Simulation summary

At the r2SCAN+rVV10 level, ReS2O9Cl (space group P-1) shows a Vzz(Re) of -12.8 ×10²¹ V/m², an electric field gradient asymmetry η at the rhenium nucleus of 0.84, a size of the Re NMR quadrupolar coupling CQ of 599 MHz, a highest Re NQR frequency of 163 MHz, a Vzz(Cl) of 17.5 ×10²¹ V/m² and an electric field gradient asymmetry η at the chlorine nucleus of 0.19.
According to r2SCAN+rVV10, the barium lanthanum yttrium selenide Ba3La3YSe8 (space group R-3m) has a Vzz(Ba) of -5.67 ×10²¹ V/m², an electric field gradient asymmetry η at the barium nucleus of 0.10, a size of the Ba NMR quadrupolar coupling CQ of 32.4 MHz, a highest Ba NQR frequency of 16.2 MHz, a Vzz(La) of -2.80 ×10²¹ V/m² and an electric field gradient asymmetry η at the lanthanum nucleus of 0.81.
According to r2SCAN+rVV10, C8H8N2O4S2 (space group P21/c) has a Vzz(N) of -6.35 ×10²¹ V/m², an electric field gradient asymmetry η at the nitrogen nucleus of 0.15, a size of the N NMR quadrupolar coupling CQ of 3.14 MHz, a highest N NQR frequency of 2.47 MHz, a Vzz(S) of -19.7 ×10²¹ V/m² and an electric field gradient asymmetry η at the sulfur nucleus of 0.86.
At the r²SCAN level, olivine-type Ca2GeO4 shows a Vzz(Ge) of -4.07 ×10²¹ V/m², an electric field gradient asymmetry η at the germanium nucleus of 0.71, a size of the Ge NMR quadrupolar coupling CQ of 19.3 MHz and a highest Ge NQR frequency of 3.08 MHz.
According to r²SCAN, the Co-Rh-Zn-Sn compound CoRh4Zn2Sn (space group P4/mmm) has a Vzz(Sn) of 0.64 ×10²¹ V/m² and an electric field gradient asymmetry η at the tin nucleus of 0.00.
According to r2SCAN+U, the radium uranium oxide Ra2UO4 (space group Pbam) has a Vzz(Ra) of -32.5 ×10²¹ V/m² and an electric field gradient asymmetry η at the radium nucleus of 0.26.
According to r2SCAN+U+rVV10, CuFe2I6Br2 (space group P-1) has a Vzz(Cu) of -5.80 ×10²¹ V/m², an electric field gradient asymmetry η at the copper nucleus of 0.03, a size of the Cu NMR quadrupolar coupling CQ of 30.8 MHz, a highest Cu NQR frequency of 15.4 MHz, a Vzz(Fe) of -4.39 ×10²¹ V/m² and an electric field gradient asymmetry η at the iron nucleus of 0.58.
At the r²SCAN level, the Mg-Bi compound Mg5Bi (space group Cmmm) shows a Vzz(Bi) of 15.5 ×10²¹ V/m², an electric field gradient asymmetry η at the bismuth nucleus of 0.19, a size of the Bi NMR quadrupolar coupling CQ of 158 MHz and a highest Bi NQR frequency of 26.3 MHz.